Compound; Symmetry; Case; Functional; Nearest-neighbor distance averaged over all atoms [Å]; Sr-site bond length averaged over the 16 nearest neighbours [Å]
SrAuZn2Ge; #107; cell parameters taken from CaAuZn2Ge; r2SCAN; 2.667; 3.344